rock-salt MgO, $\mathrm{V_{Mg}}$-$\mathrm{H_{i}}$ pair, charge 0, spin 1/2, about C4v symmetry, nucleus: Mg with 6 O at 2.04 to 2.15 Å, 2.14 Å from the atom with the most spin, mean of 4 alike | r2SCAN on HSE06 geometries (remark: HSE06, which gave the structure, may spread the hole too far; the isotropic part lacks core polarization) | ²⁵Mg Fermi contact term a$_{iso}$ 2.02 MHz | ²⁵Mg axial hyperfine parameter b (A∥ = a + 2b) -0.13 MHz